Relaxed structures from a DFT study of these cases:
- interstitial C in ZrSi2 (Cmcm)
- interstitial C next to a vacancy of Zr in ZrSi2 (Cmcm)
- C on Si's site in ZrSi2 (Cmcm)

They can include metastable forms and reference structures, such as a clean host or a free molecule. Learned potentials proposed many of the starting structures, and made any amorphous part.

A periodic cell (CSi144Zr72), relaxed in r2SCAN:
217
Lattice="-11.0661 0 10.9963 -11.0661 0 -10.9963 0 -14.8708 10.9963" pbc="T T T"
Si -12.91 -0.77 -8.24
Si -9.222 -0.771 -8.246
Si -9.22 -3.711 -6.416
Zr -11.064 -1.577 -6.412
Si -11.01 -8.153 -4.655
Zr -12.91 -5.858 -4.592
Zr -9.223 -5.854 -4.576
Si -11.065 -3.721 -4.577
Si -7.378 -3.718 -4.582
Si -16.602 -0.773 -4.578
Si -12.91 -0.776 -4.576
Si -9.219 -0.773 -4.578
Si -5.533 -0.771 -4.583
Si -12.91 -3.705 -2.752
Si -11.093 -6.725 -2.721
Si -16.593 -3.708 -2.749
Si -9.228 -3.708 -2.749
Si -5.536 -3.71 -2.744
Zr -14.757 -1.568 -2.749
Zr -11.064 -1.568 -2.749
Zr -7.375 -1.573 -2.748
Zr -11.075 -13.255 -0.916
Si -9.223 -11.152 -0.916
C -12.91 -9.318 -0.916
Si -14.574 -8.35 -0.916
Si -11.247 -8.35 -0.916
Si -7.414 -8.202 -0.916
Zr -5.539 -5.861 -0.916
Zr -16.603 -5.838 -0.916
Zr -12.91 -5.819 -0.916
Zr -9.218 -5.838 -0.916
Si -18.435 -3.727 -0.916
Si -14.76 -3.711 -0.916
Si -11.061 -3.711 -0.916
Si -7.386 -3.727 -0.916
Si -3.691 -3.722 -0.916
Si -20.292 -0.766 -0.916
Si -16.603 -0.768 -0.916
Si -12.91 -0.772 -0.916
Si -9.218 -0.768 -0.916
Si -5.529 -0.766 -0.916
Si -1.844 -0.756 -0.916
Si -7.388 -11.147 0.915
Zr -9.256 -9.016 0.916
Si -14.728 -6.725 0.888
Si -11.093 -6.725 0.888
Si -7.389 -6.667 0.913
Si -20.285 -3.71 0.911
Si -16.593 -3.708 0.917
Si -12.91 -3.705 0.919
Si -9.228 -3.708 0.917
Si -5.536 -3.71 0.911
Si -1.844 -3.71 0.912
Zr -18.446 -1.573 0.915
Zr -14.757 -1.568 0.916
Zr -11.064 -1.568 0.916
Zr -7.375 -1.573 0.915
Zr -3.686 -1.571 0.916
Si -14.783 -11.178 0.994
Si -11.038 -11.178 0.994
Zr -12.91 -9.022 1.225
Zr -7.382 -13.301 2.746
Si -18.428 -8.195 2.742
Si -7.393 -8.195 2.742
Si -3.702 -8.196 2.734
Zr -20.28 -5.856 2.74
Zr -16.598 -5.854 2.743
Zr -9.223 -5.854 2.743
Zr -5.541 -5.856 2.74
Zr -1.844 -5.857 2.736
Si -18.443 -3.718 2.749
Si -14.755 -3.721 2.745
Si -11.065 -3.721 2.745
Si -7.378 -3.718 2.749
Si -3.691 -3.719 2.746
Si -16.602 -0.773 2.745
Si -12.91 -0.776 2.744
Si -9.219 -0.773 2.745
Zr -14.761 -13.317 2.778
Zr -11.059 -13.317 2.778
Si -16.601 -11.159 2.766
Si -12.91 -11.216 2.828
Si -9.22 -11.159 2.766
Si -14.811 -8.153 2.822
Si -11.01 -8.153 2.822
Zr -12.91 -5.858 2.76
Si -5.533 -0.771 2.751
Si -3.699 -6.626 4.547
Si -12.91 -14.11 4.598
Si -9.216 -14.11 4.59
Si -14.768 -11.156 4.619
Si -11.053 -11.156 4.619
Si -7.377 -11.157 4.582
Zr -16.616 -9.01 4.61
Zr -12.91 -9.016 4.611
Zr -9.205 -9.01 4.61
Zr -5.55 -9.01 4.553
Si -18.443 -6.661 4.582
Si -7.377 -6.661 4.582
Si -14.765 -6.626 4.617
Si -11.056 -6.626 4.617
Si -16.601 -3.711 4.583
Si -12.91 -3.714 4.585
Si -9.22 -3.711 4.583
Si -5.535 -3.711 4.581
Si -1.844 -3.714 4.579
Zr -18.443 -1.575 4.582
Zr -14.757 -1.577 4.58
Zr -11.064 -1.577 4.58
Zr -7.377 -1.575 4.582
Zr -3.69 -1.577 4.584
Si -3.745 -8.153 6.341
Zr -18.448 -13.301 6.418
Zr -14.76 -13.303 6.43
Zr -11.061 -13.303 6.43
Zr -7.373 -13.301 6.418
Zr -3.695 -13.317 6.386
Si -16.606 -11.164 6.43
Si -12.91 -11.168 6.434
Si -9.215 -11.164 6.43
Si -5.535 -11.159 6.398
Si -18.459 -8.195 6.421
Si -14.768 -8.196 6.43
Si -11.053 -8.196 6.43
Si -7.362 -8.195 6.421
Zr -16.607 -5.856 6.423
Zr -12.91 -5.857 6.427
Zr -9.214 -5.856 6.423
Zr -5.532 -5.854 6.42
Si -14.757 -3.719 6.417
Si -11.063 -3.719 6.417
Si -7.377 -3.718 6.415
Si -3.689 -3.721 6.419
Si -12.91 -0.77 6.407
Si -9.222 -0.771 6.413
Zr -1.844 -9.022 7.939
Si -5.526 -14.103 8.246
Si -3.717 -11.178 8.17
Si -18.454 -11.147 8.248
Si -7.367 -11.147 8.248
Zr -20.322 -9.016 8.247
Zr -12.91 -9.007 8.246
Zr -5.498 -9.016 8.247
Zr -14.752 -1.571 8.248
Zr -11.069 -1.571 8.248
Zr -7.38 -1.573 8.248
Si -16.606 -14.104 8.251
Si -12.91 -14.106 8.252
Si -9.214 -14.104 8.251
Si -14.76 -11.147 8.256
Si -11.061 -11.147 8.256
Zr -16.617 -9.005 8.256
Zr -9.204 -9.005 8.256
Si -18.455 -6.667 8.251
Si -14.76 -6.666 8.257
Si -11.061 -6.666 8.257
Si -7.366 -6.667 8.251
Si -3.662 -6.725 8.275
Si -12.91 -3.71 8.251
Si -9.219 -3.71 8.253
Zr -18.449 -13.295 10.08
Zr -14.757 -13.297 10.08
Zr -11.064 -13.297 10.08
Zr -7.372 -13.295 10.08
Zr -3.68 -13.255 10.08
Si -16.603 -11.159 10.08
Si -12.91 -11.158 10.08
Si -9.217 -11.159 10.08
Si -5.531 -11.152 10.08
Si -1.844 -11.178 10.08
Si -14.762 -8.206 10.08
Si -11.059 -8.206 10.08
Si -7.341 -8.202 10.08
Zr -12.91 -5.862 10.08
Zr -9.216 -5.861 10.08
Si -11.064 -3.722 10.08
Si -20.295 -14.103 11.914
Si -16.606 -14.104 11.909
Si -12.91 -14.106 11.908
Si -9.214 -14.104 11.909
Si -5.526 -14.103 11.914
Si -1.844 -14.102 11.924
Si -14.76 -11.147 11.904
Si -11.061 -11.147 11.904
Si -7.367 -11.147 11.912
Zr -16.617 -9.005 11.904
Zr -12.91 -9.007 11.914
Zr -9.204 -9.005 11.904
Zr -5.498 -9.016 11.913
Si -14.76 -6.666 11.903
Si -11.061 -6.666 11.903
Si -7.366 -6.667 11.909
Zr -11.069 -1.571 11.912
Zr -14.76 -13.303 13.73
Zr -11.061 -13.303 13.73
Zr -7.373 -13.301 13.742
Si -16.606 -11.164 13.73
Si -12.91 -11.168 13.726
Si -9.215 -11.164 13.73
Si -11.053 -8.196 13.73
Si -11.063 -3.719 13.743
Si -14.768 -11.156 15.541
Si -11.053 -11.156 15.541
Zr -12.91 -9.016 15.548
Zr -9.205 -9.01 15.55
Si -11.056 -6.626 15.543
Si -16.605 -14.11 15.57
Si -12.91 -14.11 15.562
Si -9.216 -14.11 15.57
Si -5.539 -14.11 15.587
Si -7.377 -11.157 15.578
Si -12.91 -11.216 17.332
Zr -11.059 -13.317 17.382
Si -9.22 -11.159 17.394
Si -12.91 -14.102 19.233
Si -9.229 -14.103 19.243
Si -11.038 -11.178 19.166

A periodic cell (CSi144Zr72), relaxed in r2SCAN:
217
Lattice="-11.0661 0 10.9963 -11.0661 0 -10.9963 0 -14.8708 10.9963" pbc="T T T"
Si -12.91 -0.752 -8.273
Si -9.208 -0.795 -8.238
Si -12.91 -3.715 -6.414
Si -9.226 -3.716 -6.417
Zr -11.078 -1.575 -6.419
Si -11.065 -8.21 -4.576
Zr -12.91 -5.867 -4.579
Zr -9.224 -5.866 -4.582
Si -11.069 -3.727 -4.585
Si -16.586 -0.767 -4.593
Si -12.91 -0.763 -4.588
Si -9.235 -0.767 -4.593
Si -5.547 -0.795 -4.591
Si -5.539 -3.712 -2.754
Zr -14.747 -1.584 -2.751
Zr -11.074 -1.584 -2.751
Zr -7.405 -1.593 -2.76
Si -11.068 -6.677 -2.745
Si -16.589 -3.725 -2.749
Si -12.91 -3.722 -2.749
Si -9.232 -3.725 -2.749
Si -12.91 -11.12 -0.916
Si -14.763 -8.219 -0.916
Si -11.058 -8.219 -0.916
Si -7.354 -8.191 -0.916
Zr -16.6 -5.869 -0.916
Zr -12.91 -5.871 -0.916
Zr -9.221 -5.869 -0.916
Zr -5.527 -5.855 -0.916
Si -14.752 -3.731 -0.916
Si -11.069 -3.731 -0.916
Si -7.386 -3.729 -0.916
Si -3.697 -3.718 -0.916
Si -1.844 -0.997 -0.916
Si -20.231 -0.783 -0.916
Si -16.586 -0.763 -0.916
Si -12.91 -0.765 -0.916
Si -9.235 -0.763 -0.916
Si -5.589 -0.783 -0.916
Si -10.984 -11.123 0.935
Zr -12.91 -9.048 0.914
Zr -9.193 -8.988 0.923
Si -14.753 -6.677 0.913
Si -11.068 -6.677 0.913
Si -7.369 -6.659 0.92
Si -20.281 -3.712 0.921
Si -16.589 -3.725 0.917
Si -12.91 -3.722 0.916
Si -9.232 -3.725 0.917
Si -5.539 -3.712 0.921
Si -1.844 -3.705 0.915
Zr -18.415 -1.593 0.928
Zr -14.747 -1.584 0.918
Zr -11.074 -1.584 0.918
Zr -7.405 -1.593 0.928
Zr -3.702 -1.563 0.913
Zr -14.758 -13.309 2.693
Zr -11.063 -13.309 2.693
Si -12.91 -11.176 2.732
Si -9.205 -11.156 2.748
Si -14.756 -8.21 2.744
Si -11.065 -8.21 2.744
Zr -16.597 -5.866 2.749
Zr -12.91 -5.867 2.746
Zr -9.224 -5.866 2.749
Si -18.44 -3.732 2.75
Si -7.381 -3.732 2.75
Si -3.686 -3.713 2.743
Si -0.002 -3.713 2.743
Zr -7.347 -13.296 2.767
Si -18.456 -8.197 2.754
Si -7.365 -8.197 2.754
Si -3.682 -8.2 2.756
Zr -20.293 -5.859 2.751
Zr -5.528 -5.859 2.751
Zr -1.844 -5.858 2.75
Si -14.752 -3.727 2.753
Si -11.069 -3.727 2.753
Si -16.586 -0.767 2.76
Si -12.91 -0.763 2.755
Si -9.235 -0.767 2.76
Si -5.547 -0.795 2.758
Si -12.91 -14.112 4.55
Si -9.23 -14.102 4.565
Si -14.751 -11.157 4.56
Si -11.07 -11.157 4.56
Si -3.685 -11.157 4.604
Si -18.443 -11.141 4.582
Si -7.377 -11.141 4.582
Zr -16.596 -9.008 4.575
Zr -12.91 -9.015 4.573
Zr -9.225 -9.008 4.575
Zr -5.53 -9.008 4.588
Si -18.443 -6.66 4.582
Si -14.751 -6.668 4.577
Si -11.07 -6.668 4.577
Si -7.377 -6.66 4.582
Si -3.685 -6.668 4.587
Si -16.595 -3.716 4.584
Si -12.91 -3.715 4.581
Si -9.226 -3.716 4.584
Si -5.529 -3.716 4.58
Zr -18.443 -1.581 4.582
Zr -14.743 -1.575 4.587
Zr -11.078 -1.575 4.587
Zr -7.377 -1.581 4.582
Zr -3.677 -1.575 4.577
Zr -18.413 -13.296 6.397
Zr -14.743 -13.297 6.393
Zr -11.078 -13.297 6.393
Zr -7.407 -13.296 6.397
Si -20.271 -11.156 6.416
Si -16.583 -11.15 6.406
Si -12.91 -11.154 6.405
Si -9.238 -11.15 6.406
Si -5.55 -11.156 6.416
Si -1.844 -11.176 6.431
Si -18.431 -8.197 6.41
Si -14.748 -8.2 6.407
Si -11.073 -8.2 6.407
Si -7.39 -8.197 6.41
Si -3.69 -8.21 6.42
Zr -16.594 -5.859 6.413
Zr -12.91 -5.858 6.413
Zr -9.227 -5.859 6.413
Zr -5.531 -5.866 6.414
Si -18.447 -3.732 6.414
Si -14.752 -3.713 6.42
Si -11.068 -3.713 6.42
Si -7.374 -3.732 6.414
Si -3.685 -3.727 6.411
Si -12.91 -0.752 6.44
Si -9.208 -0.795 6.405
Zr -3.692 -13.309 6.47
Si -5.629 -14.152 8.218
Si -16.577 -14.112 8.239
Si -12.91 -14.108 8.241
Si -9.244 -14.112 8.239
Si -22.05 -11.123 8.229
Si -18.403 -11.138 8.236
Si -14.743 -11.147 8.242
Si -11.078 -11.147 8.242
Si -7.418 -11.138 8.236
Si -3.77 -11.123 8.229
Zr -20.259 -8.988 8.241
Zr -16.58 -9 8.242
Zr -12.91 -9.006 8.243
Zr -9.241 -9 8.242
Zr -5.562 -8.988 8.241
Zr -1.844 -9.048 8.25
Si -18.435 -6.659 8.244
Si -14.749 -6.664 8.244
Si -11.071 -6.664 8.244
Si -7.386 -6.659 8.244
Si -12.91 -3.705 8.248
Si -9.215 -3.712 8.242
Zr -7.349 -1.593 8.236
Si -3.687 -6.677 8.251
Zr -14.768 -1.563 8.251
Zr -11.053 -1.563 8.251
Zr -21.853 -13.271 10.08
Zr -18.393 -13.276 10.08
Zr -14.746 -13.293 10.08
Zr -11.075 -13.293 10.08
Zr -7.428 -13.276 10.08
Zr -3.967 -13.271 10.08
C -1.844 -12.97 10.08
Si -12.91 -11.151 10.08
Si -20.207 -11.106 10.08
Si -16.571 -11.14 10.08
Si -9.25 -11.14 10.08
Si -5.613 -11.106 10.08
Si -14.745 -8.191 10.08
Si -11.075 -8.191 10.08
Si -7.401 -8.191 10.08
Zr -9.228 -5.855 10.08
Zr -12.91 -5.844 10.08
Si -11.058 -3.718 10.08
Si -7.368 -3.729 10.08
Si -1.844 -14.035 11.719
Si -20.192 -14.152 11.942
Si -5.629 -14.152 11.942
Si -16.577 -14.112 11.921
Si -12.91 -14.108 11.919
Si -9.244 -14.112 11.921
Si -18.403 -11.138 11.924
Si -14.743 -11.147 11.918
Si -11.078 -11.147 11.918
Si -7.418 -11.138 11.924
Si -3.77 -11.123 11.931
Zr -16.58 -9 11.918
Zr -12.91 -9.006 11.917
Zr -9.241 -9 11.918
Zr -5.562 -8.988 11.919
Si -14.749 -6.664 11.915
Si -11.071 -6.664 11.915
Si -7.386 -6.659 11.916
Zr -11.053 -1.563 11.909
Si -5.55 -11.156 13.744
Zr -14.743 -13.297 13.767
Zr -11.078 -13.297 13.767
Zr -7.407 -13.296 13.763
Si -16.583 -11.15 13.754
Si -12.91 -11.154 13.755
Si -9.238 -11.15 13.754
Si -11.073 -8.2 13.753
Si -16.591 -14.102 15.595
Si -12.91 -14.112 15.61
Si -9.23 -14.102 15.595
Si -5.525 -14.102 15.561
Si -11.07 -11.157 15.6
Zr -12.91 -9.015 15.587
Zr -9.225 -9.008 15.585
Si -11.07 -6.668 15.583
Zr -11.063 -13.309 17.467
Si -9.126 -14.152 19.214
Si -12.91 -14.035 19.437

A periodic cell (CSi144Zr71), relaxed in r2SCAN:
216
Lattice="-11.0661 0 10.9963 -11.0661 0 -10.9963 0 -14.8708 10.9963" pbc="T T T"
Si -12.933 -0.644 -8.342
Si -9.223 -0.771 -8.244
Si -9.222 -3.709 -6.416
Zr -11.076 -1.57 -6.434
Si -11.063 -8.203 -4.587
Zr -12.91 -5.861 -4.586
Zr -9.223 -5.857 -4.585
Si -11.067 -3.72 -4.591
Si -7.376 -3.716 -4.579
Si -16.597 -0.789 -4.575
Si -12.912 -0.789 -4.575
Si -9.227 -0.777 -4.59
Si -5.542 -0.7 -4.54
Si -11.066 -6.672 -2.753
Si -12.911 -3.717 -2.753
Si -9.22 -3.711 -2.753
Zr -11.069 -1.579 -2.754
Si -5.535 -3.71 -2.744
Zr -14.755 -1.576 -2.748
Zr -7.384 -1.573 -2.732
Zr -11.056 -13.296 -0.928
Si -9.224 -11.154 -0.917
Si -14.755 -8.221 -0.932
Si -11.069 -8.215 -0.922
Si -7.379 -8.198 -0.915
Zr -16.596 -5.868 -0.92
Zr -12.914 -5.868 -0.92
Zr -9.226 -5.864 -0.919
Zr -5.535 -5.871 -0.919
Si -14.755 -3.726 -0.915
Si -11.066 -3.726 -0.916
Si -7.377 -3.731 -0.918
Si -20.278 -0.779 -0.918
Si -16.598 -0.767 -0.914
Si -12.911 -0.767 -0.914
Si -9.231 -0.779 -0.918
Si -5.5 -0.706 -0.907
Si -1.878 -0.706 -0.907
Si -11.052 -11.153 0.907
Si -7.376 -11.147 0.918
Zr -12.914 -9.055 0.9
Zr -9.218 -9.007 0.917
Si -14.755 -6.688 0.91
Si -11.069 -6.675 0.912
Si -7.382 -6.666 0.917
Si -20.29 -3.709 0.916
Si -16.598 -3.716 0.915
Si -12.912 -3.716 0.915
Si -9.219 -3.709 0.916
Si -5.543 -3.725 0.909
Zr -18.438 -1.578 0.916
Zr -14.755 -1.576 0.922
Zr -11.071 -1.578 0.916
Zr -7.397 -1.601 0.906
Zr -3.689 -1.63 0.916
Zr -11.106 -13.293 2.721
Zr -7.386 -13.298 2.746
Si -9.232 -11.162 2.747
Si -5.537 -11.158 2.747
Si -18.438 -8.208 2.745
Si -14.755 -8.213 2.749
Si -11.072 -8.208 2.745
Si -7.381 -8.203 2.748
Si -3.689 -8.202 2.748
Zr -20.284 -5.863 2.748
Zr -16.595 -5.864 2.746
Zr -12.914 -5.864 2.746
Zr -9.226 -5.863 2.748
Zr -5.535 -5.87 2.75
Zr -1.842 -5.87 2.75
Si -7.373 -3.722 2.744
Si -3.689 -3.727 2.737
Si -5.51 -0.644 2.655
Si -16.607 -11.136 2.789
Si -12.903 -11.136 2.789
Si -18.443 -3.723 2.75
Si -14.755 -3.72 2.755
Si -11.067 -3.723 2.75
Si -16.598 -0.768 2.753
Si -12.911 -0.768 2.753
Si -9.221 -0.771 2.752
Zr -14.755 -13.274 2.932
Si -12.881 -14.135 4.61
Si -9.229 -14.095 4.577
Si -11.068 -11.154 4.577
Si -7.377 -11.153 4.586
Si -14.755 -11.108 4.634
Si -3.689 -11.142 4.589
Zr -16.602 -8.997 4.595
Zr -12.907 -8.997 4.595
Zr -9.227 -9.012 4.579
Zr -5.537 -9.008 4.576
Si -18.442 -6.666 4.579
Si -14.755 -6.669 4.581
Si -11.068 -6.666 4.579
Si -7.381 -6.666 4.58
Si -3.689 -6.669 4.581
Si -16.596 -3.709 4.587
Si -12.914 -3.709 4.587
Si -9.221 -3.709 4.58
Si -5.531 -3.707 4.568
Si -1.846 -3.707 4.568
Zr -18.438 -1.571 4.585
Zr -14.755 -1.563 4.6
Zr -11.072 -1.571 4.585
Zr -7.367 -1.57 4.562
Zr -3.689 -1.563 4.554
Zr -18.449 -13.297 6.423
Zr -14.755 -13.29 6.425
Zr -11.061 -13.297 6.423
Zr -7.37 -13.302 6.428
Zr -3.689 -13.291 6.404
Si -16.605 -11.151 6.433
Si -12.905 -11.151 6.433
Si -9.22 -11.157 6.415
Si -5.529 -11.155 6.411
Si -1.849 -11.155 6.411
Si -18.445 -8.197 6.416
Si -14.755 -8.196 6.422
Si -11.065 -8.197 6.416
Si -7.381 -8.203 6.409
Si -3.689 -8.214 6.407
Zr -16.6 -5.86 6.413
Zr -12.909 -5.86 6.413
Zr -9.221 -5.857 6.412
Zr -5.534 -5.861 6.41
Si -14.755 -3.715 6.427
Si -11.067 -3.716 6.418
Si -7.376 -3.72 6.405
Si -3.689 -3.717 6.403
Si -9.217 -0.777 6.406
Si -12.901 -0.7 6.456
Si -9.218 -14.122 8.244
Si -22.118 -11.137 8.244
Si -7.391 -11.137 8.244
Zr -20.281 -9.003 8.245
Zr -9.229 -9.003 8.245
Zr -5.538 -9.006 8.231
Zr -1.839 -9.006 8.231
Si -18.445 -6.661 8.247
Si -14.755 -6.659 8.247
Si -11.064 -6.661 8.247
Si -7.377 -6.672 8.243
Si -3.689 -6.676 8.238
Si -9.223 -3.711 8.243
Si -5.532 -3.717 8.243
Zr -14.755 -1.574 8.237
Zr -7.375 -1.579 8.243
Si -16.603 -14.108 8.251
Si -12.906 -14.108 8.251
Si -5.405 -13.997 8.334
Si -3.689 -11.225 8.339
Si -18.444 -11.145 8.251
Si -14.755 -11.141 8.258
Si -11.066 -11.145 8.251
Zr -16.601 -9.004 8.254
Zr -12.909 -9.004 8.254
Si -12.909 -3.71 8.253
Zr -11.059 -1.573 8.264
Si -5.573 -11.185 10.012
Si -1.804 -11.185 10.012
Zr -18.453 -13.299 10.085
Zr -14.755 -13.298 10.081
Zr -11.057 -13.299 10.085
Zr -7.387 -13.296 10.068
Si -16.601 -11.157 10.085
Si -12.908 -11.157 10.085
Si -9.22 -11.154 10.08
Si -14.755 -8.197 10.082
Si -11.064 -8.198 10.081
Si -7.375 -8.215 10.075
Zr -12.909 -5.871 10.077
Zr -9.218 -5.864 10.077
Si -14.755 -3.734 10.074
Si -11.067 -3.731 10.078
Si -7.377 -3.726 10.081
C -3.689 -12.975 11.64
Si -5.285 -13.886 11.726
Si -2.092 -13.886 11.726
Si -20.31 -14.117 11.911
Si -16.601 -14.105 11.916
Si -12.908 -14.105 11.916
Si -9.2 -14.117 11.911
Si -7.391 -11.153 11.904
Si -3.689 -11.155 11.878
Si -14.755 -11.148 11.917
Si -11.068 -11.147 11.914
Zr -5.53 -9.055 11.896
Zr -16.599 -9.009 11.914
Zr -12.91 -9.009 11.914
Zr -9.225 -9.007 11.913
Si -14.755 -6.662 11.913
Si -11.062 -6.666 11.913
Si -7.374 -6.675 11.909
Si -12.9 -3.725 11.905
Zr -11.047 -1.601 11.902
Zr -11.057 -13.298 13.742
Zr -7.338 -13.293 13.717
Si -12.906 -11.158 13.744
Si -9.211 -11.162 13.743
Si -11.062 -8.203 13.745
Si -11.07 -3.722 13.74
Zr -14.755 -13.296 13.751
Si -16.604 -14.105 15.581
Si -12.905 -14.105 15.581
Si -9.214 -14.095 15.574
Si -5.563 -14.135 15.606
Si -11.067 -11.153 15.582
Si -7.376 -11.154 15.573
Zr -12.906 -9.008 15.572
Zr -9.217 -9.012 15.575
Si -11.063 -6.666 15.576
Zr -11.074 -13.302 17.424
Si -9.223 -11.157 17.411
Si -9.225 -14.122 19.241
Si -13.039 -13.997 19.331

A periodic cell (CSi143Zr72), relaxed in r2SCAN:
216
Lattice="-11.0661 0 10.9963 -11.0661 0 -10.9963 0 -14.8708 10.9963" pbc="T T T"
Si -12.91 -0.768 -8.276
Si -9.233 -0.761 -8.267
Si -9.224 -3.708 -6.419
Zr -11.07 -1.57 -6.427
Si -11.065 -8.196 -4.582
Zr -12.91 -5.855 -4.585
Zr -9.223 -5.858 -4.584
Si -11.067 -3.717 -4.586
Si -7.381 -3.721 -4.584
Si -16.595 -0.767 -4.586
Si -12.91 -0.767 -4.588
Si -9.226 -0.767 -4.586
Si -5.537 -0.77 -4.575
Si -11.065 -6.659 -2.749
Si -16.595 -3.713 -2.749
Si -12.91 -3.71 -2.749
Si -9.226 -3.713 -2.749
Si -5.547 -3.723 -2.749
Zr -14.753 -1.573 -2.749
Zr -11.068 -1.573 -2.749
Zr -7.383 -1.578 -2.749
Si -1.844 -0.661 -1.053
Zr -11.122 -13.308 -1.004
Si -14.756 -8.196 -0.916
Si -11.065 -8.196 -0.916
Si -7.38 -8.207 -0.916
Zr -16.598 -5.858 -0.914
Zr -12.91 -5.855 -0.913
Zr -9.223 -5.858 -0.914
Zr -5.537 -5.863 -0.916
Si -18.44 -3.721 -0.914
Si -14.754 -3.717 -0.912
Si -11.067 -3.717 -0.912
Si -7.381 -3.721 -0.914
Si -20.284 -0.77 -0.923
Si -16.595 -0.767 -0.912
Si -12.91 -0.767 -0.91
Si -9.226 -0.767 -0.912
Si -5.537 -0.77 -0.923
Si -11.069 -11.16 0.892
Si -7.377 -11.154 0.916
Zr -12.91 -9.013 0.911
Zr -9.224 -9.017 0.914
Si -14.754 -6.664 0.919
Si -11.067 -6.664 0.919
Si -7.379 -6.671 0.917
Si -16.597 -3.708 0.921
Si -12.91 -3.709 0.925
Si -9.224 -3.708 0.921
Si -5.531 -3.706 0.912
Zr -18.441 -1.568 0.918
Zr -14.75 -1.57 0.929
Zr -11.07 -1.57 0.929
Zr -7.38 -1.568 0.918
Zr -3.674 -1.562 0.876
Zr -14.748 -13.297 2.727
Zr -11.073 -13.297 2.727
Zr -7.377 -13.302 2.749
Si -12.91 -11.158 2.738
Si -9.224 -11.163 2.744
Si -18.443 -8.206 2.749
Si -14.754 -8.203 2.748
Si -11.066 -8.203 2.748
Si -7.377 -8.206 2.749
Zr -20.289 -5.856 2.746
Zr -5.532 -5.856 2.746
Zr -1.844 -5.855 2.743
Si -18.443 -3.715 2.749
Si -7.377 -3.715 2.749
Si -3.686 -3.713 2.734
Si -5.522 -0.761 2.729
Si -3.688 -8.203 2.751
Zr -16.598 -5.856 2.752
Zr -12.91 -5.855 2.755
Zr -9.223 -5.856 2.752
Si -14.752 -3.713 2.764
Si -11.069 -3.713 2.764
Si -16.588 -0.761 2.769
Si -12.91 -0.768 2.778
Si -9.233 -0.761 2.769
Si -12.91 -14.107 4.568
Si -9.227 -14.104 4.573
Si -14.753 -11.154 4.574
Si -11.068 -11.154 4.574
Si -7.377 -11.154 4.582
Si -3.686 -11.16 4.606
Zr -16.599 -9.015 4.58
Zr -12.91 -9.013 4.578
Zr -9.222 -9.015 4.58
Zr -5.531 -9.017 4.584
Si -18.445 -6.671 4.581
Si -14.755 -6.669 4.583
Si -11.066 -6.669 4.583
Si -7.376 -6.671 4.581
Si -3.688 -6.664 4.579
Si -16.597 -3.706 4.586
Si -12.91 -3.706 4.598
Si -9.224 -3.706 4.586
Si -5.531 -3.708 4.577
Si -1.844 -3.709 4.573
Zr -18.446 -1.568 4.58
Zr -14.74 -1.562 4.622
Zr -11.081 -1.562 4.622
Zr -7.375 -1.568 4.58
Zr -3.684 -1.57 4.569
Zr -18.443 -13.296 6.413
Zr -14.752 -13.298 6.41
Zr -11.068 -13.298 6.41
Zr -7.378 -13.296 6.413
Si -16.599 -11.16 6.413
Si -12.91 -11.16 6.411
Si -9.222 -11.16 6.413
Si -5.519 -11.169 6.419
Si -1.844 -11.147 6.434
Si -18.446 -8.207 6.414
Si -14.755 -8.206 6.414
Si -11.066 -8.206 6.414
Si -7.375 -8.207 6.414
Si -3.69 -8.196 6.414
Zr -16.603 -5.863 6.414
Zr -12.91 -5.864 6.417
Zr -9.218 -5.863 6.414
Zr -5.531 -5.858 6.412
Si -14.76 -3.724 6.427
Si -11.061 -3.724 6.427
Si -7.374 -3.721 6.413
Si -3.688 -3.717 6.41
Si -9.218 -0.77 6.421
Zr -3.632 -13.308 6.502
Si -12.91 -0.661 6.551
Si -16.595 -14.105 8.247
Si -12.91 -14.106 8.247
Si -9.225 -14.105 8.247
Si -5.541 -14.107 8.247
Si -18.446 -11.152 8.247
Si -14.755 -11.153 8.247
Si -11.066 -11.153 8.247
Si -7.375 -11.152 8.247
Si -3.672 -11.131 8.247
Si -0.016 -11.131 8.247
Zr -20.29 -9.014 8.247
Zr -16.6 -9.013 8.247
Zr -12.91 -9.014 8.247
Zr -9.221 -9.013 8.247
Zr -5.531 -9.014 8.247
Zr -1.844 -8.979 8.247
Si -18.447 -6.671 8.247
Si -14.757 -6.669 8.247
Si -11.063 -6.669 8.247
Si -7.374 -6.671 8.247
Si -3.69 -6.659 8.247
Si -12.91 -3.709 8.247
Si -9.208 -3.723 8.247
Zr -14.763 -1.582 8.247
Zr -11.058 -1.582 8.247
Zr -7.371 -1.578 8.247
Zr -3.632 -13.308 9.992
Zr -18.443 -13.296 10.081
Zr -14.752 -13.298 10.085
Zr -11.068 -13.298 10.085
Zr -7.378 -13.296 10.081
Si -20.301 -11.169 10.075
Si -16.599 -11.16 10.082
Si -12.91 -11.16 10.084
Si -9.222 -11.16 10.082
Si -5.519 -11.169 10.075
Si -1.844 -11.147 10.06
Si -14.755 -8.206 10.08
Si -11.066 -8.206 10.08
Si -7.375 -8.207 10.081
Zr -12.91 -5.864 10.077
Zr -9.218 -5.863 10.081
Si -14.76 -3.724 10.067
Si -11.061 -3.724 10.067
Si -20.308 -14.086 11.887
Si -16.594 -14.104 11.922
Si -12.91 -14.107 11.927
Si -9.227 -14.104 11.922
Si -5.513 -14.086 11.887
Si -1.844 -14.102 11.871
Si -14.753 -11.154 11.921
Si -11.068 -11.154 11.921
Si -7.377 -11.154 11.912
Si -3.686 -11.16 11.888
Zr -16.599 -9.015 11.915
Zr -12.91 -9.013 11.916
Zr -9.222 -9.015 11.915
Zr -5.531 -9.017 11.911
Si -14.755 -6.669 11.912
Si -11.066 -6.669 11.912
Si -7.376 -6.671 11.914
Si -12.91 -3.706 11.897
Si -9.224 -3.706 11.908
Zr -11.081 -1.562 11.872
Zr -7.377 -13.302 13.745
Si -5.531 -11.163 13.74
Si -11.066 -8.203 13.747
Si -11.069 -3.713 13.73
Zr -14.748 -13.297 13.768
Zr -11.073 -13.297 13.768
Si -16.597 -11.163 13.751
Si -12.91 -11.158 13.757
Si -9.224 -11.163 13.751
Si -16.579 -14.086 15.604
Si -12.91 -14.102 15.62
Si -9.242 -14.086 15.604
Si -5.528 -14.104 15.569
Si -11.069 -11.16 15.602
Si -7.377 -11.154 15.578
Zr -12.91 -9.013 15.583
Zr -9.224 -9.017 15.58
Si -11.067 -6.664 15.575
Si -9.235 -11.169 17.416
Zr -11.122 -13.308 17.499
C -12.91 -14.436 19.244
Si -9.213 -14.107 19.244
